First-principles data

Formula  System  Functional  Si-C distance at the transition state (a bond that the reaction forms) [Å]  TS bond distance of the Si–Si bond cleaved in the reaction [angstrom]  TS imaginary frequency (lower bound) [1/cm]
silicon (100) surface in the 2×1 reconstruction with one fluorine atom at each end of every dimer  etch step (*Si)2(*SiF)SiF + CF3(g) → (*Si)2SiF(CF3) + *SiF• (CF3• breaking the Si-Si dimer bond), cell area 1.18 nm²  r²SCAN+rVV10  2.55  2.50  204